Formula; Symmetry; Case; Theory; Remark; Strain normal to the (110) plane [%]
Fe1 O6 Pb2 Ta1; P4/mmm; -2.4% biaxial strain in the (110) plane; r²SCAN; not the ground state; 1.968
O1 Ti2 Zr2; P4/mmm; +0.8% biaxial strain in the (110) plane; r²SCAN; -; -0.612
Ca2 Ge3 Mg1 Pt4; P-4m2; -1% biaxial strain in the (110) plane; r²SCAN; -; 2.297
Np1 Pd2 Si2; I4/mmm; +1.2% biaxial strain in the (110) plane; GGA-PBEsol; not the ground state; -1.610
Ruddlesden–Popper Sr3Ti2O7; -; -4.5% biaxial strain in the (110) plane; r²SCAN; -; 3.041
Co2Pt4AuCu; P4mm; -1.5% biaxial strain in the (110) plane; GGA-PBEsol; -; 1.837
Fe1 Ti2; I4/mmm; +0.5% biaxial strain in the (110) plane; r²SCAN; -; -0.501